DFT results

[LDA+SOC] ZrSnSe3Te [P3m1, No. 156], at the lattice parameters of ZrPtSe3Te: density of states within about 0.2 eV of the Fermi energy = 0.245 states/eV per atom
[SCAN] L12 TiNi3 [Pm-3m, No. 221] (remark: doubtful: the average over energy may be far from the value at the Fermi level itself, and can even change the other way): density of states within about 0.2 eV of the Fermi energy = 0.291 states/eV per atom, Fermi velocity averaged over the Fermi surface = 2.471 10⁵ m/s
[HSE06 hybrid DFT] SnTi2CGe2 [I-4m2, No. 119], at the lattice parameters of SnSi2CGe2: density of states within about 0.2 eV of the Fermi energy = 0.298 states/eV per atom
[DFT (PBEsol)] Ni2CuGa [I-4m2], on the lattice of Ni2CuAl: density of states within about 0.2 eV of the Fermi energy = 0.545 states/eV per atom, Fermi velocity averaged over the Fermi surface = 4.729 10⁵ m/s, maximum atom-resolved spin moment = 0.000 μ_B, free-carrier plasma energy averaged over all directions = 5.605 eV, Drude plasma frequency for light polarized in the basal plane = 5.001 eV, c-axis Drude plasma frequency = 6.649 eV
[DFT (PBEsol)] ZrHfRu [I4mm, No. 107]: density of states within about 0.2 eV of the Fermi energy = 0.959 states/eV per atom, Fermi velocity averaged over the Fermi surface = 3.244 10⁵ m/s, VRH shear modulus G = 70.90 GPa, modulus of elasticity (Hill average) = 184.6 GPa, elastic stiffness c11 = 281.3 GPa, elastic stiffness c12 = 101.4 GPa
[HSE03] Ti2Pt [I4/mmm]: density of states within about 0.2 eV of the Fermi energy = 0.450 states/eV per atom, Fermi velocity averaged over the Fermi surface = 6.138 10⁵ m/s
[HISS] In2Au3Sb5 [R3m, No. 160]: density of states within about 0.2 eV of the Fermi energy = 0.415 states/eV per atom
[WC] HfCr2SiC4 [P3m1, No. 156] (remark: doubtful: the average over energy may be far from the value at the Fermi level itself, and can even change the other way): density of states within about 0.2 eV of the Fermi energy = 0.444 states/eV per atom
[r²SCAN+D3(BJ)] HfNb3C4 [Cmmm, No. 65]: density of states within about 0.2 eV of the Fermi energy = 0.336 states/eV per atom
[TM] La2PtAu [P4/mmm] (remark: doubtful): density of states within about 0.2 eV of the Fermi energy = 0.980 states/eV per atom, Fermi velocity averaged over the Fermi surface = 4.277 10⁵ m/s
[DFT-LDA] ScGeSbSe4 [R3m, No. 160]: density of states within about 0.2 eV of the Fermi energy = 0.091 states/eV per atom, VRH shear modulus G = 30.80 GPa, modulus of elasticity (Hill average) = 75.91 GPa, elastic stiffness c11 = 99.64 GPa, elastic stiffness c12 = 29.51 GPa, elastic stiffness c13 = 28.65 GPa
[MS1] Zr3ZnN [Pm-3m, No. 221], at the lattice parameters of Ti3ZnN: density of states within about 0.2 eV of the Fermi energy = 0.424 states/eV per atom
[HSE06 hybrid DFT] AgTi4 [I4/mmm, No. 139], [100]–[001] shear strain: +1.5%: density of states within about 0.2 eV of the Fermi energy = 0.850 states/eV per atom, elastic strain energy = 1.148 meV/atom, τ = 1.405 GPa
[DFT (PBEsol)] PbGe2 [I4_1/amd, No. 141]: density of states within about 0.2 eV of the Fermi energy = 0.189 states/eV per atom, VRH shear modulus G = 23.39 GPa, modulus of elasticity (Hill average) = 60.28 GPa, elastic stiffness c11 = 80.63 GPa, elastic stiffness c12 = 25.26 GPa, elastic stiffness c13 = 36.67 GPa
[DFT (PBEsol)] Mg3Y2La [P4/mmm]: density of states within about 0.2 eV of the Fermi energy = 1.182 states/eV per atom, VRH shear modulus G = 21.32 GPa, modulus of elasticity (Hill average) = 54.45 GPa, elastic stiffness c11 = 50.89 GPa, elastic stiffness c12 = 36.22 GPa, elastic stiffness c13 = 35.10 GPa
[DFT (PBEsol)] Ta2NbSi2C5 [P3m1]: density of states within about 0.2 eV of the Fermi energy = 0.420 states/eV per atom
[r²SCAN-L] Co5Ni [P4/mmm]: density of states within about 0.2 eV of the Fermi energy = 1.066 states/eV per atom, spin polarisation in the vicinity of the Fermi level = -74.26 %, maximum atom-resolved spin moment = 1.762 μ_B
[optB86b-vdW] NbPt2 [Immm, No. 71], uniaxial ε_[010] = +3%, ε_⊥ = 0: density of states within about 0.2 eV of the Fermi energy = 0.573 states/eV per atom, Fermi velocity averaged over the Fermi surface = 6.045 10⁵ m/s, elastic strain energy = 15.81 meV/atom, uniaxial stress (+ tensile, − compressive) = 10.46 GPa
[r2SCAN meta-GGA] Al4ZnGa [P4/mmm], on the lattice of Mg4ZnGa: density of states within about 0.2 eV of the Fermi energy = 0.432 states/eV per atom, free-carrier plasma energy averaged over all directions = 11.05 eV, Drude plasma frequency for light polarized in the basal plane = 11.24 eV, c-axis Drude plasma frequency = 10.68 eV, orientation-averaged ρλ product = 6.154 10⁻¹⁶ Ω m², basal-plane resistivity scaling figure of merit (ρ_0λ) = 6.034 10⁻¹⁶ Ω m²
[DFT-LDA] Hf2CuSn [P4/mmm]: density of states within about 0.2 eV of the Fermi energy = 0.775 states/eV per atom, Fermi velocity averaged over the Fermi surface = 3.804 10⁵ m/s
[optB88-vdW] Ni2B [I4/mcm, No. 140], under 8 GPa: density of states within about 0.2 eV of the Fermi energy = 0.592 states/eV per atom
[vdW-DF-C09] BaIrSiO6 [P312, No. 149], uniaxial strain ∥ [11-20]: -2%: density of states within about 0.2 eV of the Fermi energy = 0.665 states/eV per atom, spin polarisation in the vicinity of the Fermi level = 28.54 %, maximum atom-resolved spin moment = 0.600 μ_B
[r2SCAN meta-GGA] Ca2Os2Ge2C [C2/m, No. 12], [010]–[001] shear strain: +1.2%: density of states within about 0.2 eV of the Fermi energy = 0.323 states/eV per atom, elastic strain energy = 0.445 meV/atom, τ = 0.655 GPa
[DFT-LDA] TaPt2SSe5 [P3m1, No. 156], under biaxial strain of -1.6% in the (0001) plane: density of states within about 0.2 eV of the Fermi energy = 0.259 states/eV per atom